Computed values

At the PBEsol level, IrRh2Ni2Al5 (P4/mmm) (remark: without LO-TO splitting) shows an ω_max(Γ) of 415 cm^-1.